GaSb3S3Te3 [Pm]; r²SCAN+rVV10; reflectance at 589 nm 53.96 %; index of refraction at 589 nm 4.634; optical extinction coefficient at a wavelength of 589 nm 2.919; index of refraction at 193 nm 1.194; optical extinction coefficient at a wavelength of 193 nm 1.728
BaSr3O8 [Pmm2], +3.38% shear strain between [001] and [100]; DD-r²SCANH; reflectance at 589 nm 4.965 %; index of refraction at 589 nm 1.573; optical extinction coefficient at a wavelength of 589 nm 0.000; index of refraction at 193 nm 1.755; optical extinction coefficient at a wavelength of 193 nm 0.006
Ag4Ge [P4/nbm]; r2SCAN meta-GGA; reflectance at 589 nm 66.99 %; optical extinction coefficient at a wavelength of 193 nm 1.491
TaCu [Pm-3m]; SCAN; reflectance at 589 nm 52.22 %; index of refraction at 589 nm 3.084; optical extinction coefficient at a wavelength of 589 nm 3.023; index of refraction at 193 nm 1.828; optical extinction coefficient at a wavelength of 193 nm 2.412
Sc2CoNiZn2 [Pmma]; DFT (PBEsol); reflectance at 589 nm 58.98 %; index of refraction at 589 nm 2.886; optical extinction coefficient at a wavelength of 589 nm 3.611; index of refraction at 193 nm 1.391; optical extinction coefficient at a wavelength of 193 nm 1.738
Pd2AgCu2In [P-6m2], on the lattice of Ni2AgCu2In; DFT (PBEsol); reflectance at 589 nm 70.05 %; index of refraction at 589 nm 1.569; optical extinction coefficient at a wavelength of 589 nm 3.789; index of refraction at 193 nm 1.463; optical extinction coefficient at a wavelength of 193 nm 1.583
PtSbS [P213], at 6 GPa; MS-PBEl; reflectance at 589 nm 37.63 %; optical extinction coefficient at a wavelength of 193 nm 2.232
PbZrO3 [Amm2]; HSE06+BSE; reflectance at 589 nm 19.10 %; index of refraction at 589 nm 2.552; vs measured: PbZrO3 (Pbam): refractive index 2.16 (at 589 nm, least principal value)